Relaxed structures from a DFT study of the reaction N-H* + MgCp2 → N-Mg(C5H5)* + CpH (first ligand exchange) on α-cristobalite SiO2(101) with 4.9 NH2 per nm²

They can include metastable forms, forms that only their symmetry keeps from distorting, and reference structures, such as a clean host or a free molecule. Many lattices were held, and may come from another functional. Learned potentials proposed many of the starting structures, and made any amorphous part.

A slab (5 C, 28 H, 1 Mg, 8 N, 56 O and 32 Si atoms), relaxed in r2SCAN+rVV10 with the first 40 atoms held:
130
Lattice="12.8567 0 0 -2.0524 12.6918 0 0 0 25" pbc="T T F"
H 7.08 2.814 6
H 3.353 5.987 6
H -0.375 9.16 6
H 8.755 12.333 6
H 1.73 0.184 6.474
H 10.859 3.357 6.474
H 7.132 6.53 6.474
H 3.405 9.703 6.474
O 5.86 1.102 7.332
O 2.133 4.275 7.332
O 11.262 7.448 7.332
O 7.535 10.621 7.332
Si 6.589 2.542 7.355
Si 2.862 5.715 7.355
Si -0.866 8.888 7.355
Si 8.264 12.061 7.355
Si 2.254 0.295 7.843
O 9.267 0.518 7.774
Si 11.383 3.467 7.843
O 5.539 3.691 7.774
Si 7.656 6.64 7.843
O 1.812 6.864 7.774
Si 3.929 9.813 7.843
O 10.941 10.037 7.774
O 0 2.816 7.898
O 9.129 5.989 7.898
O 5.402 9.162 7.898
O 1.675 12.335 7.898
Si 5.232 0.017 8.345
O 2.383 1.84 8.29
Si 1.505 3.19 8.345
O 11.512 5.013 8.29
Si 10.634 6.363 8.345
O 7.785 8.186 8.29
Si 6.907 9.536 8.345
O 4.058 11.358 8.29
O 7.806 2.577 8.414
O 4.078 5.75 8.414
O 0.351 8.923 8.414
O 9.481 12.096 8.414
Si 5.374 4.894 8.847
Si 9.105 1.722 8.853
O 10.41 2.674 8.868
O 6.683 5.843 8.869
Si 1.648 8.063 8.857
O 2.954 9.018 8.866
Si 10.779 11.237 8.85
O -0.773 12.191 8.868
O 5.261 0.647 9.828
O 1.546 3.828 9.821
O 10.699 7.007 9.82
O 6.929 10.156 9.833
O 5.15 4.325 10.345
O 10.562 10.661 10.344
O 8.903 1.187 10.368
O 1.435 7.493 10.352
O 9.266 5.329 11.225
Si 4.652 0.411 11.3
O 0.154 2.169 11.3
Si 0.919 3.603 11.287
Si 10.068 6.75 11.272
O 5.501 8.528 11.338
Si 6.314 9.929 11.304
O 1.829 11.681 11.332
O 3.625 1.612 11.637
O -0.101 4.801 11.614
O 9.025 7.94 11.6
O 5.326 11.157 11.649
Si 9.456 1.349 11.88
Si 5.681 4.507 11.857
Si 1.95 7.645 11.881
Si -1.733 10.827 11.852
O 10.929 0.72 12.023
O 7.164 3.866 11.99
O 3.432 7.003 12.018
O -0.258 10.193 11.978
O 9.549 2.915 12.336
Si 8.686 4.284 12.3
O 5.808 6.056 12.302
O 2.091 9.203 12.312
O -1.634 12.38 12.288
O 5.851 0.446 12.384
Si 12.473 1.091 12.38
O 2.109 3.607 12.383
O 11.187 6.71 12.423
Si 4.948 7.435 12.402
O 7.513 9.918 12.391
Si 1.263 10.592 12.394
Si 3.41 2.733 12.796
Si 8.831 9.054 12.769
Si 5.108 12.279 12.806
O 8.456 0.565 12.883
O 4.711 3.706 12.873
Si -0.342 5.847 12.863
O 0.936 6.874 12.87
O 10.128 10.024 12.852
N -0.111 1.749 13.929
N 8.84 5.039 13.88
H 8.808 6.07 13.851
H -0.275 2.75 14.047
N 5.187 8.088 13.962
N 1.476 11.256 13.951
H 5.027 9.087 14.082
H 1.294 12.249 14.079
N 3.167 1.985 14.308
N -0.656 5.085 14.316
N 8.593 8.257 14.267
N 4.865 11.537 14.32
H 8.07 4.761 14.486
H 2.19 1.865 14.561
H 7.618 8.215 14.552
H 3.891 11.429 14.587
H 12.385 1.249 14.73
H 4.794 7.587 14.747
H 1.128 10.734 14.744
H 0.158 4.985 14.914
H 9.182 8.525 15.043
H 3.724 2.276 15.097
Mg 10.505 4.423 15.09
H 5.43 11.829 15.103
H 10.094 1.396 15.551
H 7.918 2.873 16.004
C 10.069 2.314 16.125
C 8.915 3.097 16.365
H 12.183 2.577 16.813
C 11.16 2.932 16.789
C 9.292 4.211 17.152
C 10.682 4.107 17.417
H 8.635 4.99 17.515
H 11.271 4.795 18.009
